a shorted capacitor of wurtzite Al0.67Sc0.33N (0001) between Pt(111) electrodes, 8 cation planes thick, ordered alloy with zigzag chains of the rarer cation, fcc Pt strained to fit the film, abrupt single-domain model, polarized from bottom to top, with one added N atom in the bottom electrode, one per 55 Å², neutral cell; PBEsol on r2SCAN+rVV10 geometries (remark: not checked against measurements); formation energy of the added N, relative to N2 at 0 K, uncorrected: 0.90 eV